{"formula": "Nb3 Ta1(1 1 0) slab", "sg": "#225", "case": "film thickness 11.6 Å", "xc": "GGA-PBEsol", "avg. NN distance r_NN [Å]": 2.770, "slab thickness between the outermost nuclei [Å]": 9.086, "separation of the closest pair of atoms [Å]": 2.747}